compound, method, remark, result
one zinc atom on free-standing graphene with a six-atom hole (one ring) whose 6 rim atoms each carry one fluorine atom, HSE06+rVV10 on r²SCAN+rVV10 geometries, the same calculation in r2SCAN+rVV10 missed its lab check, ETS − E_free atom for penetration through the sheet 3.32 eV; ΔETS for passing through the sheet (ref. adatom on pristine sheet) 3.47 eV
one Ni atom on free-standing monolayer 1H-MoS2 with O in place of both S atoms of one column, rev-vdW-DF2 on r²SCAN+rVV10 geometries, the same calculation in r2SCAN+rVV10 missed its lab check, ETS − E_free atom for penetration through the sheet 0.63 eV; ΔETS for passing through the sheet (ref. adatom on pristine sheet) 4.05 eV
one Hf atom on free-standing monolayer 1H-MoS2 with O in place of one S of the upper face, rev-vdW-DF2 on r²SCAN+rVV10 geometries, the same calculation in r2SCAN+rVV10 missed its lab check, ETS − E_free atom for penetration through the sheet -1.39 eV; ΔETS for passing through the sheet (ref. adatom on pristine sheet) 1.22 eV
"Na single atom on pristine 1T-phase HfS2 monolayer, free-standing", HSE06+rVV10 on r²SCAN+rVV10 geometries, the same calculation in r2SCAN+rVV10 missed its lab check; may not be converged, ETS − E_free atom for penetration through the sheet 3.07 eV